compound	symmetry	system	functional	result
ordered Mg0.75Cd0.25S	No. 31	temperature: 300, grain: 20	r²SCAN	maximum directional lattice thermal conductivity at 300 K from the Boltzmann transport equation with r2SCAN 9.31 W m-1 K-1; isotope-pure κph at T = 300 K, averaged over directions (BTE, r2SCAN) 8.92 W m-1 K-1; proportion of heat-carrying phonon scattering due to four-phonon interactions in an r2SCAN BTE calculation at 300 K 9.2 %; phonon mean free path at 50% cumulative lattice thermal conductivity at 300 K (BTE, r2SCAN) 126.8 nm; aa component of the lattice thermal conductivity tensor at 300 K (BTE with r2SCAN force constants) 9.09 W m-1 K-1; κL along b at 300 K (r2SCAN, phonon BTE) 7.62 W m-1 K-1
Zn3Ta2O8	C2/c	-	r²SCAN	maximum directional lattice thermal conductivity at 300 K from the Boltzmann transport equation with r2SCAN 6.45 W m-1 K-1
karrooite (MgTi2O5)	Cmcm	-	r²SCAN	maximum directional lattice thermal conductivity at 300 K from the Boltzmann transport equation with r2SCAN 10.89 W m-1 K-1
ZnSc2Se4 spinel	-	-	r2SCAN+rVV10	maximum directional lattice thermal conductivity at 300 K from the Boltzmann transport equation with r2SCAN 6.81 W m-1 K-1; κ_lat of a polycrystal with 50 nm grains normalised to the single-crystal value (vdW-corrected r2SCAN, T = 300 K) 42 %
Rb2HgSnSe4	No. 121	-	r2SCAN+rVV10	maximum directional lattice thermal conductivity at 300 K from the Boltzmann transport equation with r2SCAN 1.13 W m-1 K-1
MgGeO3 ilmenite	-	-	r²SCAN	maximum directional lattice thermal conductivity at 300 K from the Boltzmann transport equation with r2SCAN 18.22 W m-1 K-1
KSnO2	No. 2	-	r2SCAN+rVV10	maximum directional lattice thermal conductivity at 300 K from the Boltzmann transport equation with r2SCAN 4.22 W m-1 K-1
chalcopyrite MgSnAs2	-	-	r²SCAN	maximum directional lattice thermal conductivity at 300 K from the Boltzmann transport equation with r2SCAN 14.47 W m-1 K-1; r2SCAN gain in phonon thermal conductivity at 300 K with all elements monoisotopic 2.0 %
hexagonal La2O2S	-	-	r²SCAN	maximum directional lattice thermal conductivity at 300 K from the Boltzmann transport equation with r2SCAN 11.69 W m-1 K-1
MgGeTeO6	No. 163	-	r²SCAN	maximum directional lattice thermal conductivity at 300 K from the Boltzmann transport equation with r2SCAN 14.61 W m-1 K-1
AgCuAl2S4	I-42m	-	r²SCAN	maximum directional lattice thermal conductivity at 300 K from the Boltzmann transport equation with r2SCAN 4.16 W m-1 K-1
Cu2InAlSe3S	No. 1	-	r²SCAN	maximum directional lattice thermal conductivity at 300 K from the Boltzmann transport equation with r2SCAN 5.22 W m-1 K-1